Simulation summary

Al2O3 in R3m, no. 160 / rigid-ion Morse (force field) / energy relative to the C2/m phase 88.30 meV atom⁻¹
CuPt-ordered InGaSb2 in R3m / PBE+D3(BJ) / cell volume per atom 31.9 Å³ per atom
ordered AlP0.75As0.25 in R-3m, no. 166 / r2SCAN / cell volume per atom 16.6 Å³ per atom
Ta3VO10 in Pm, no. 6, under 15 GPa pressure / r2SCAN (remark: doubtful) / conduction-band effective mass 1.97 m_0
VWN2 in P-3m1 / PET-OMat-S (machine-learned potential) / ΔHf -0.71 eV atom⁻¹
ordered Sn0.2Si0.8C in P3m1, no. 156 / PBE (remark: doubtful: it includes the strain energy of another functional's geometry) / ΔHf 0.07 eV atom⁻¹
KZnCO3F in P-6m2, no. 187, with the lattice vectors of KCdCO3F / r2SCAN+rVV10 / calculated band-gap energy 1.45 eV
Ca2V2Ta2O9 in P-3c1, no. 165 / PBE+U / ΔHf -3.07 eV atom⁻¹
BaAlGeH in P3m1, no. 156 / r2SCAN / ΔHf -0.62 eV atom⁻¹
fluorite-type Al2Cu in Fm-3m, +3% biaxial strain in the (001) plane / PBEsol / DOS within ~0.2 eV of EF 0.296 states/eV per atom / average Fermi velocity 10.86 10⁵ m/s / energy difference ΔE with respect to the unstrained lattice 14.37 meV atom⁻¹ / average in-plane stress (tensile positive) 5.125 GPa
MoTe2, freestanding sheet, uniaxial ΔL/L0 = +4.5% along the in-plane direction orthogonal to a shortest lattice vector / r2SCAN / energy difference ΔE with respect to the unstrained lattice 17.39 meV atom⁻¹ / uniaxial stress as force per unit width (positive for tension) 3.260 N/m
BaMnNiF7 in C2, no. 5 / r2SCAN / net magnetization 0.20 Bohr magnetons per atom
Li2SrGa2 in I4/mmm, no. 139, under biaxial strain of +3% in the (001) plane / PBEsol / cell length a 4.939 Å / length of lattice vector c 9.133 Å / volumetric mass density 3.592 g/cc / mean nearest-neighbor separation 2.715 Å / largest Ga–ligand distance in the first coordination shell 2.694 Å / out-of-plane strain normal to (001) -1.655 %
ordered Cd0.5Zn0.5S in P3m1, no. 156, +2.4% (0001) biaxial strain, out-of-plane dimension fixed / PBEsol / energy difference ΔE with respect to the unstrained lattice 11.00 meV atom⁻¹ / average in-plane stress (tensile positive) 3.123 GPa
3C-SiC in F-43m / Tersoff (force field) / bulk modulus K 224 GPa; vs measured: bulk modulus = 227 GPa (3C, Raman)
ordered In1.5Al0.5O3 in R3, no. 146 / PBE (remark: doubtful) / mh* (harmonic average over directions) 2.662 m_0
CdHgS2 in P3m1, -1.2% biaxial strain in the (10-10) plane / PET-OMAD-S (machine-learned potential) / lowest zone-center optical phonon frequency (negative if imaginary) 26.43 cm-1
Li2PdO2 in Immm, -2.25% uniaxial strain along [010], other dimensions held / PBEsol / calculated smallest valence-to-conduction band gap at the same k-point 1.763 eV
Ag3AuIn4N4I4 in C2, no. 5 / PBE / cell volume per atom 25.1 Å³ per atom
GeSb2Se2Te2, freestanding sheet, uniaxial Δa/a0 = +1.5% at fixed transverse dimensions, with a the shortest lattice vector / r2SCAN+SOC (remark: doubtful) / VBM depth below vacuum 6.02 eV
InGaAlP3 in P3m1, no. 156 / r2SCAN (remark: without LO-TO splitting) / highest Γ-point phonon frequency 441 cm-1
MgSe in P6_3mc, no. 186 / MACE-MPA-0+D3(BJ) (machine-learned potential) / lowest zone-center optical phonon frequency (negative if imaginary) 41.46 cm-1
AlB2-type MoB2 / PET-OMAD-S (machine-learned potential) / lowest zone-center optical phonon frequency (negative if imaginary) 303.7 cm-1
CaCdAsBr in Pmm2, no. 25 / PET-OMAD-S (machine-learned potential) (remark: without LO-TO splitting) / highest Γ-point phonon frequency 248 cm-1
cubic perovskite SrHfO3 / SCAN (remark: doubtful: it includes the strain energy of another functional's geometry) / energy relative to the P4mm phase -0.36 meV atom⁻¹
KLiTa2O6 in R3, no. 146 / MACE-MPA-0 (machine-learned potential) / cell volume per atom 12.9 Å³ per atom
S in C2/m / PBE / DOS within ~0.2 eV of EF 0.286 states/eV per atom / average Fermi velocity 5.475 10⁵ m/s
GaAl2B3N6 in P3m1, no. 156 / r2SCAN+rVV10 / cell volume per atom 8.2 Å³ per atom
Al3As2Sb in Imm2 / PBE (remark: doubtful: it includes the strain energy of another functional's geometry) / ΔHf -0.36 eV atom⁻¹
tetragonal rutile SnO2 / WC / calculated band-gap energy 0.29 eV; vs measured: band gap = 3.7 eV (n-type)
LiBiO3 in R-3c, no. 167, with the lattice vectors of LiNbO3 / HSE06@PBE / calculated band-gap energy 2.50 eV; vs measured: unstrained LiBiO3 (Pccn): optical gap = 1.8 eV (diffuse reflectance)
NaAlTe2 in I4/mcm, +4.5% uniaxial strain along [100], other dimensions held / SCAN (remark: doubtful) / mh* (harmonic average over directions) 0.770 m_0